diamond cubic Si in Fd-3m, interstitial Sc, charge 0, spin 3/2, about Td symmetry, nucleus: Si with 4 Si at 2.34 to 2.35 Å, 4.54 Å from the atom with the most spin, mean of 12 alike; HSE (remark: the ground state is unsure; sensitive to the k-mesh; the isotropic part lacks core polarization); isotropic hyperfine constant a(²⁹Si) -8.04 MHz; ²⁹Si anisotropic HFCC A_aniso (A∥ = A_iso + 2A_aniso) -0.05 MHz